polar orthorhombic (Pca21) ZrO<sub>2</sub> with Ti on 6.25% of the cation sites, in-plane cell vectors of the polar phase's (001) plane scaled by +1% biaxial strain, own orientation of lowest energy, one special quasi-random Zr<sub>30</sub>Ti<sub>2</sub>O<sub>64</sub> cell; r2SCAN+rVV10; Ti effective coordination number 5.4; mean Ti bond length 1.986 Å; Zr effective coordination number 6.6; mean Zr bond length 2.145 Å; O effective coordination number 3.3; mean O bond length 2.132 Å
rutile TiO<sub>2</sub> with 2 Al_Ti and 1 V_O per 16-f.u. cell, lowest arrangement found, (110) film strained 50% of the way to the lattice of IrO2, space group Cm; r2SCAN+rVV10 (remark: not checked against measurements; the rutile cell can't hold a distortion that may lower it; for one orientation of the dopants); effective coordination number (ECoN) of Ti 5.4; Δr<sub>max</sub>(Ti) from the ideal site 0.42 Å; Δr<sub>max</sub>(O) from the ideal site 0.19 Å
monoclinic ZrO<sub>2</sub>, space group P21/c, with Ti substituted on 12.5% of the cation sublattice, 0 GPa, Zr<sub>28</sub>Ti<sub>4</sub>O<sub>64</sub> quasirandom supercell, single configuration; r2SCAN+rVV10; Ti effective coordination number 5.9; mean Ti bond length 2.016 Å; Zr effective coordination number 6.7; mean Zr bond length 2.137 Å; O effective coordination number 3.4; mean O bond length 2.121 Å
polar orthorhombic (Pca21) ZrO2 with Ti on 12.5% of the cation sites, (111) film at -2% biaxial strain, one quasi-random Zr28Ti4O64 cell; r2SCAN+rVV10; Ti effective coordination number 6.2; mean Ti bond length 2.017 Å; Zr effective coordination number 6.7; mean Zr bond length 2.128 Å; O effective coordination number 3.3; mean O bond length 2.109 Å
(Mg, Ti) co-doped layered hexagonal Al<sub>0.67</sub>Sc<sub>0.33</sub>N with 2.08% Mg and 2.08% Ti on the cation sites, layers held flat, 0 GPa, Al<sub>30</sub>Sc<sub>16</sub>TiMgN<sub>48</sub> quasirandom supercell, single configuration; r2SCAN+rVV10; Ti effective coordination number 4.8; mean Ti bond length 1.999 Å; N effective coordination number 4.6; mean N bond length 2.018 Å
polar orthorhombic (Pca21) Hf<sub>0.5</sub>Zr<sub>0.5</sub>O<sub>2</sub> with Ti on 6.25% of the cation sites, (001) film, ε<sub>xx</sub> = ε<sub>yy</sub> = 0%, single SQS cell (Hf<sub>15</sub>Zr<sub>15</sub>Ti<sub>2</sub>O<sub>64</sub>); r2SCAN+rVV10; Ti effective coordination number 5.9; mean Ti bond length 2.014 Å; Hf effective coordination number 6.8; mean Hf bond length 2.130 Å; Zr effective coordination number 6.7; mean Zr bond length 2.143 Å
perovskite SrTiO<sub>3</sub>:Zr (4 Zr_Ti per 8 f.u.), one quasi-random cell, stress-free, space group Cc; r2SCAN+rVV10 (remark: not checked against measurements); effective coordination number (ECoN) of Ti 5.5; Δr<sub>max</sub>(Ti) from the ideal site 0.14 Å; mean zirconium–ligand distance 2.076 Å; shortest nearest-neighbour bond length at Zr sites 2.039 Å; effective coordination number (ECoN) of Zr 6; Δr<sub>max</sub>(Zr) from the ideal site 0.04 Å
Ti-doped Pbcn HfO<sub>2</sub> (6.25 cat.% Ti), in-plane cell vectors of the polar phase's (001) plane scaled by -1% biaxial strain, own orientation of lowest energy, one special quasi-random Hf<sub>30</sub>Ti<sub>2</sub>O<sub>64</sub> cell; r2SCAN+rVV10; Ti effective coordination number 5.6; mean Ti bond length 1.972 Å; Hf effective coordination number 5.8; mean Hf bond length 2.083 Å; O effective coordination number 2.9; mean O bond length 2.074 Å
Ruddlesden-Popper Sr5Ti4O13, (001) film at +2% biaxial strain, space group Cmc21; r2SCAN+rVV10 (remark: not checked against measurements); effective coordination number (ECoN) of Ti 5.7; Δr<sub>max</sub>(Ti) from the ideal site 0.14 Å; Δr<sub>max</sub>(O) from the ideal site 0.11 Å
monoclinic (P21/c) Hf0.5Zr0.5O2 with Ti on 12.5% of the cation sites, clamped to the polar phase's (001) plane at +2% biaxial strain, in its own lowest orientation, one quasi-random Hf14Zr14Ti4O64 cell; r2SCAN+rVV10; Ti effective coordination number 5.8; mean Ti bond length 2.006 Å; Hf effective coordination number 6.7; mean Hf bond length 2.121 Å; Zr effective coordination number 6.6; mean Zr bond length 2.131 Å
rutile TiO<sub>2</sub> with 2 Al_Ti and 1 V_O per 8-f.u. cell, most stable configuration found, (101)-oriented film, +1% in-plane biaxial strain, P1 symmetry; r2SCAN+rVV10 (remark: not checked against measurements); effective coordination number (ECoN) of Ti 5.3; Δr<sub>max</sub>(Ti) from the ideal site 0.45 Å; Δr<sub>max</sub>(O) from the ideal site 0.28 Å
TiO<sub>2</sub>/SnO<sub>2</sub> superlattice (anatase structure, (100) orientation), 1 and 1 cation planes in turn, stress-free, space group Pmma; r2SCAN+rVV10 (remark: not checked against measurements); effective coordination number (ECoN) of Ti 6; Δr<sub>max</sub>(Ti) from the ideal site 0.12 Å; Δr<sub>max</sub>(O) from the ideal site 0.19 Å